Computed values

Crystal	Symmetry	Functional	Hole mass (harmonic mean over directions) [m_e]
TiSiC2	P-4m2	SCAN	1.240